Calculations on a Ga atom (bonded to 4 O; 2.66 Å from the defect) at interstitial H (charge -1; as a hydroxyl; nearest metals Ga at 2.2 Å, In at 2.5 Å, Zn at 2.6 Å, Ga at 2.7 Å and Ga at 2.8 Å) in InGaZnO4 (amorphous, quench rate = 3 K/ps) with LAK on r2SCAN geometries (remark: such values missed their lab check; a learned potential made the glass; it may ionize in a larger cell; metals trap two of the electrons, and in HSE06 such forms are almost never as stable as charge +1; includes a lasting rearrangement of the glass) yield a nuclear quadrupole coupling constant C_Q of ⁷¹Ga of 12.7 MHz.